Calculated properties

With G0W0@r2SCAN, we obtain for Sb4TeSe5 (Pmn21) (start: r²SCAN, carriers: electrons) a smallest principal electron effective mass (G₀W₀) of 0.16 mₑ, a maximum eigenvalue of the G0W0 electron effective mass tensor of 1.73 mₑ, an assured electron DOS mass mde from one-shot GW of 1.08 mₑ, a G0W0 Fermi surface complexity factor for electrons of 4.7 and an assured n-type complexity factor calculated with G0W0 of 4.7.
With G0W0@r2SCAN, we obtain for LiHgZn3InS6 (Pm) (start: r²SCAN, carriers: electrons) a smallest principal electron effective mass (G₀W₀) of 0.19 mₑ, a maximum eigenvalue of the G0W0 electron effective mass tensor of 0.22 mₑ, an assured electron DOS mass mde from one-shot GW of 0.20 mₑ, a G0W0 Fermi surface complexity factor for electrons of 1 and an assured n-type complexity factor calculated with G0W0 of 1.
With G0W0@r2SCAN, we obtain for InAlO3 (Pnma) (start: r²SCAN, carriers: electrons) a smallest principal electron effective mass (G₀W₀) of 0.29 mₑ, a maximum eigenvalue of the G0W0 electron effective mass tensor of 0.32 mₑ, an assured electron DOS mass mde from one-shot GW of 0.30 mₑ, a G0W0 Fermi surface complexity factor for electrons of 1 and an assured n-type complexity factor calculated with G0W0 of 1.
With G0W0@r2SCAN, we obtain for Ga3BN4 (Cm) (start: r²SCAN, carriers: electrons) a smallest principal electron effective mass (G₀W₀) of 0.28 mₑ, a maximum eigenvalue of the G0W0 electron effective mass tensor of 0.33 mₑ, an assured electron DOS mass mde from one-shot GW of 0.29 mₑ, a G0W0 Fermi surface complexity factor for electrons of 1 and an assured n-type complexity factor calculated with G0W0 of 1.